r²SCAN with a full core hole predicts that an O atom (of a hydroxyl; neighbours In at 2.19 Å (which has 6 O), In at 2.32 Å (6 O), In at 2.43 Å (7 O); H at 0.976 Å; 0.98 Å from the defect) at interstitial H (charge +1; as a hydroxyl; nearest metals In at 2.4 Å, In at 2.7 Å, In at 2.7 Å, In at 2.8 Å and In at 2.8 Å) in amorphous-phase In₂O₃ (broadened by 1 eV, energy scale aligned to the experimental peak of ZnO) (remark: not checked against measurements; a learned potential made the glass) has an oxygen K-edge photoabsorption cross section at peak 1 of 3 of 1.13 Mb, a X-ray absorption cross-section σ at the 2nd of 3 O K-edge peaks of 0.85 Mb and an O K-edge XAS peak height (absolute cross section, 3rd of 3 peaks) of 0.39 Mb.
B3LYP-D4/C-PCM predicts that the second intermediate in the aqueous cleavage of the Si-N bond of Si(NHSiH3)F2-NHSiH3 (a cluster model of silicon nitride) by H2F3⁻ (3 further explicit waters, etchant at 1 mol/L, associative path; at this point: adduct) has a Si–N distance to the leaving group of 1.707 Å.
DFT-HSE06 gives a complex of substitutional C on the O site and the K interstitial in alpha-quartz SiO₂ (most favourable atomic arrangement for each defect charge) (remark: the supercell may bias an open shell's anisotropy; depends on the cell's size; it may have changed its form; not checked against measurements) a thermodynamic transition level ε(+1/0) relative to the valence band maximum under +2% biaxial strain in the (001) plane of 3.595 eV.
r²SCAN on r²SCAN+rVV10 geometries predicts that a C atom (in C5H7O2; bonded to O and 2 C; one of 2 alike) of reacted acetylacetone (enol) (split into C5H7O2 (on La) and H (on O)) on hydroxylated hexagonal La2O3(0001), with 10.0 OH per nm² (coverage 0.83 per nm²) (remark: one of several forms of this termination; the surface is metastable, as it has a lower form; other products may be lower) has a net Bader charge of the carbon atom in the ground state of 0.81 e and a highest minus lowest initial-state C 1s core-level shift (CLS) among like atoms of 0.08 eV.
RPBE on rescaled r²SCAN geometries predicts that Ar trapped at a vacancy of O in RuO2 (P42/mnm) (remark: not checked against measurements; run without spin, though r2SCAN would give the crystal moments; the small cell strains the interstitial, raising its energy) has a log10 of the vacancy-to-host-atom ratio at which half of the argon is trapped at 100 °C of -62.9, a log10 of the vacancy-to-host-atom ratio at which half of the argon is trapped at 400 °C of -34.9 and a log10 of the vacancy-to-host-atom ratio at which half of the argon is trapped at 800 °C of -21.9.
rev-vdW-DF2 predicts that SiH₂CH₃ adsorbed on Ni/Si-terminated NiSi(111) precovered with 1.9 ethylcyclopentadienyl groups per square nanometre (slab area 1.54 × 10⁻¹⁴ cm² per cell) (remark: this method missed its lab check on clean surfaces; the clean surface's cell may differ in width) has a change in adsorbate binding energy from the clean surface (positive = weakened, negative = strengthened) of 0.02 eV.
rev-vdW-DF2 predicts that the reaction Ru(acac)(CO)* → Ru(acac)* + CO* on Al/Ru-terminated RuAl(110) (acac: acetylacetonate) has a Ru-C bond length in the transition state (breaking bond) of 2.95 Å, an imaginary frequency of the transition state (magnitude, rigid slab) of 56 cm^-1, a net adsorbate charge at the transition state from Bader analysis of -1.61 e and a change in forward activation energy on including zero-point energy of 0.00 eV.
r²SCAN with half a core hole predicts that an O atom (neighbours Zn at 1.98 Å (which has 4 O), In at 2.14 Å (5 O), In at 2.15 Å (6 O), In at 2.39 Å (5 O)) in amorphous In-Zn oxide (In:Zn = 5:1) (defect-free, quenched sample 3, 1 eV broadening, energy scale calibrated to ZnO's measured peak) (remark: such values missed their lab check; a learned potential made the glass) has an O K-edge onset energy (σ = 0.25 Mb) of 531.05 eV, an O K-edge XAS intensity-weighted average energy (IWAE, 528–548 eV) of 538.45 eV, an energy of the 1st of 4 peaks in the oxygen K-edge X-ray absorption spectrum of 532.9 eV, an O K-edge photoabsorption peak location (no. 2 of 4) of 535.5 eV, an O K-edge XAS peak energy E_peak (3rd of 4) of 538.5 eV and an energy position of peak 4 of 4 in the O K-edge X-ray absorption near-edge structure of 542.8 eV.